LDA run on Ag8Ge(100) surface in I4/mmm, 12.9 Å slab finished: N(E) within ~0.2 eV of E_F = 0.283 states/eV per atom
r2SCAN+SOC run on Rh2Cu2Zn3(0001) surface in R-3m, 6.0 Å slab finished: N(E) within ~0.2 eV of E_F = 0.690 states/eV per atom
mBEEF run on Zr8Au in I4/mmm finished: N(E) within ~0.2 eV of E_F = 1.280 states/eV per atom
PBEsol run on HfVO4, film with its surfaces parallel to the (001) planes, ~10 Å slab cut parallel to {110} of the tetragonal parent structure, with S occupying the outermost O sites finished: N(E) within ~0.2 eV of E_F = 0.476 states/eV per atom, spin polarisation in the vicinity of the Fermi level = 92.23 %, largest single-site spin moment (m_max) = 1.331 Bohr magnetons
HSE06 run on AgCu7 in I4/mmm finished: N(E) within ~0.2 eV of E_F = 0.235 states/eV per atom
HSE06 run on BaCo2Si2, film with its surfaces parallel to the (101) planes, about 11 Å thick, orientation given in the ordered crystal's axes, with lead in place of the outermost silicon finished: N(E) within ~0.2 eV of E_F = 0.425 states/eV per atom
PBEsol run on Au2AgZn4(0001) surface in R-3m, 13.8 Å slab finished: N(E) within ~0.2 eV of E_F = 0.281 states/eV per atom
PBEsol run on BaGeAs in P-6m2, (11-20) surface, 18.3 Å film finished: N(E) within ~0.2 eV of E_F = 0.297 states/eV per atom
r²SCAN run on VMo4 in C2/m, (100) surface, 6.3 Å film finished: N(E) within ~0.2 eV of E_F = 0.819 states/eV per atom
HSE06 run on TiNbSi in P-62m, (10-10) surface, 5.9 Å film finished: N(E) within ~0.2 eV of E_F = 0.833 states/eV per atom
r2SCAN+D3(BJ)-ATM run on HfTaVC2 in R3m, (11-20) surface, 9.3 Å film finished: N(E) within ~0.2 eV of E_F = 0.445 states/eV per atom
HISS run on Co3Ag2Cu2(100) surface in I4mm, 5.3 Å slab finished: N(E) within ~0.2 eV of E_F = 0.256 states/eV per atom, spin polarisation in the vicinity of the Fermi level = -1.79 %, largest single-site spin moment (m_max) = 2.005 Bohr magnetons
SCAN+rVV10 run on Cd2SeTe in P4/nmm finished: N(E) within ~0.2 eV of E_F = 0.246 states/eV per atom
r²SCAN run on FePt4Ni4 in I4/mmm, (100) surface, 7.8 Å film finished: N(E) within ~0.2 eV of E_F = 0.744 states/eV per atom, spin polarisation in the vicinity of the Fermi level = -53.88 %, largest single-site spin moment (m_max) = 3.312 Bohr magnetons
PBEsol run on vanadium tetraphosphide(001) surface in C2/c, 5.4 Å slab finished: N(E) within ~0.2 eV of E_F = 0.480 states/eV per atom
r2SCAN+SOC run on ZrAg2(100) surface in I4/mmm, 3.5 Å slab finished: N(E) within ~0.2 eV of E_F = 0.620 states/eV per atom
HISS run on zirconium(110) surface in Fm-3m, 14.2 Å slab finished: N(E) within ~0.2 eV of E_F = 0.929 states/eV per atom
PBEsol run on CrFe3Ir4(100) surface in I4/mmm, 7.5 Å slab (remark: doubtful) finished: N(E) within ~0.2 eV of E_F = 1.236 states/eV per atom, spin polarisation in the vicinity of the Fermi level = -17.09 %, largest single-site spin moment (m_max) = 2.681 Bohr magnetons
r²SCAN run on Sc2In2S(11-20) surface in R-3m, 3.5 Å slab finished: N(E) within ~0.2 eV of E_F = 1.134 states/eV per atom
PBEsol+SOC run on Sc2RuCo in P4/mmm finished: N(E) within ~0.2 eV of E_F = 0.679 states/eV per atom
HSE06 run on RhIn2 in I4/mcm, (101) surface, 6.4 Å film (remark: doubtful: the cells may differ in a second way, such as a distortion that only some of them made, so their differences needn't come from the stated change) finished: N(E) within ~0.2 eV of E_F = 0.447 states/eV per atom
r2SCAN+SOC run on Pd4AuCu(101) surface in P4/mmm, 10.7 Å slab finished: N(E) within ~0.2 eV of E_F = 1.201 states/eV per atom
HSE06 run on FeRhPd in P4/nmm, (100) surface, 4.0 Å film finished: N(E) within ~0.2 eV of E_F = 0.435 states/eV per atom, spin polarisation in the vicinity of the Fermi level = -30.33 %, largest single-site spin moment (m_max) = 3.688 Bohr magnetons
LDA run on Ta4NiP(101) surface in P4/mcc, 3.8 Å slab finished: N(E) within ~0.2 eV of E_F = 0.919 states/eV per atom